First-principles data

* (110)-oriented silicon in which every top surface atom carries one H atom, etch step (*Si)(*SiH)SiF2 + H2O(g) → (*SiH)SiF2(OH) + *SiH (H2O breaking the Si-Si back bond; once the site has reacted with 1 HF), simulation cell of 1.25 nm²: HSE06-D3(BJ)//r2SCAN+rVV10 (remark: not checked against measurements) adsorption energy before reaction (negative if bound) -0.21 eV, reaction energy (from the separated reactants to the product) -1.40 eV
* α-cristobalite SiO<sub>2</sub>(101) surface with 4.9 single silanols/nm², etch step (*O)3SiH + HF(g) → (*O)3SiF + H2(g) (HF replacing H), simulation cell of 1.63 nm²: HSE06-D3(BJ)//r2SCAN+rVV10 (remark: not checked against measurements) adsorption energy before reaction (negative if bound) -0.64 eV, reaction energy (from the separated reactants to the separated products) -1.30 eV, reaction energy (from the separated reactants to the adsorbed products, before desorption) -1.38 eV, desorption energy of the gaseous product 0.08 eV